Simulation summary

## rock-salt HfC (Fm-3m)
SevenNet-l3i5 (machine-learned potential) results
remark: without LO-TO splitting
highest-frequency Γ mode without LO–TO splitting: 314 cm^-1

## TiNiSi3 (Cmmm)
PET-OMat-S (machine-learned potential) results
remark: without LO-TO splitting
highest-frequency Γ mode without LO–TO splitting: 532 cm^-1

## WRu3CoSi5 (P4mm)
DFT (PBEsol) results
remark: without LO-TO splitting
highest-frequency Γ mode without LO–TO splitting: 455 cm^-1

## Ga5Sb3S (P6_3/mcm)
PET-OMAD-S (machine-learned potential) results
remark: without LO-TO splitting
highest-frequency Γ mode without LO–TO splitting: 233 cm^-1

## Hf4GaC2Te (P-6m2)
PET-OMat-S (machine-learned potential) results
remark: without LO-TO splitting
highest-frequency Γ mode without LO–TO splitting: 559 cm^-1

## GeSi5 (P-3m1), -2% uniaxial strain along [0001]
r2SCAN meta-GGA results
remark: without LO-TO splitting
highest-frequency Γ mode without LO–TO splitting: 524 cm^-1

## intermetallic CaZrIrAl (F-43m)
MACE-MPA-0 (machine-learned potential) results
remark: without LO-TO splitting
highest-frequency Γ mode without LO–TO splitting: 303 cm^-1

## intermetallic Nb2Ru5Al (Pmmm)
PET-OMat-S (machine-learned potential) results
remark: without LO-TO splitting
highest-frequency Γ mode without LO–TO splitting: 299 cm^-1

## Ba2AuSe2Br (R-3m)
DFT (PBEsol) results
remark: without LO-TO splitting
highest-frequency Γ mode without LO–TO splitting: 245 cm^-1

## ordered Cd0.5Zn0.5Te (R3m), -3% biaxial strain in the (0001) plane
optB88-vdW results
remark: without LO-TO splitting
highest-frequency Γ mode without LO–TO splitting: 181 cm^-1

## intermetallic Rh4NiAl5 (P4/mmm)
DFT (PBEsol) results
remark: without LO-TO splitting
highest-frequency Γ mode without LO–TO splitting: 409 cm^-1

## sodium hexachloropalladate(IV) (R-3)
rev-vdW-DF2 results
remark: without LO-TO splitting
highest-frequency Γ mode without LO–TO splitting: 330 cm^-1